First-principles data

Q: What does rev-vdW-DF2 give for H2 adsorbed on Ru(0001) precovered with 2.0 tmm per nm² (1.02 nm² cell, tmm: trimethylenemethane) (remark: this method missed its lab check on clean surfaces; it may split as it lands)?
A: The ΔE_ads relative to the clean surface (positive = weaker adsorption) is 0.10 eV.

Task: estimate the optB88-vdW//rev-vdW-DF2 result for NH3 on C6H6-precovered Mo(110) (1.7 C6H6/nm²) (1.75 nm² cell) (remark: the same calculation in rev-vdW-DF2 missed its lab check on clean surfaces; the clean surface's cell may differ in width).
Answer: ΔE_ads relative to the clean surface (positive = weaker adsorption) 0.26 eV